[transition-state theory on optB88-vdW//r2SCAN+rVV10 (no better than guessing on published processes)] pristine Cu(111) compared with an amorphous Si3N4 surface carrying 4.3 NH2 and 4.3 NH groups per nm², initial uptake of tetrakis(tert-butoxo)hafnium after the inhibitor pyridine (100 Pa; a full layer wherever it stays), gas-phase precursor at a pressure of 10 Pa (remark: r2SCAN+rVV10 missed its lab check on sticking probabilities; first steps on ideal surfaces, not a film's selectivity; one patch of a glass that a learned potential made; the limits are for a further step that takes 1 s or no time; the slab has a lower form; this approach missed its lab check on selectivity; uptake on Cu(111) is rough): log10 uptake-rate ratio, Cu(111) over Si3N4, at 250 °C (lower bound) = -3.7, log10 uptake-rate ratio, Cu(111) over Si3N4, at 350 °C (lower bound) = -4.7, upper limit of the log10 uptake-rate ratio Cu(111)/Si3N4 at 250 °C = -0.7, upper limit of the log10 uptake-rate ratio Cu(111)/Si3N4 at 350 °C = -0.3